First-principles data

compound & symmetry & system & method & remark & E_vac − EF [eV] \\
\hline
Hf6Fe5Co & Immm & (001) surface, 13.2 Å film & PBEsol & - & 4.34 \\
BaIrIn2 & Cmcm & (110) surface, 4.1 Å film & LDA & doubtful & 3.18 \\
Ge1 Nb1 Ni1(100) & Pnma & 12.5-Å-thick slab & optB86b-vdW & - & 4.88 \\
In1 La1 Zn2(001) & Pmma & 23.0-Å-thick slab & PBEsol & - & 3.56 \\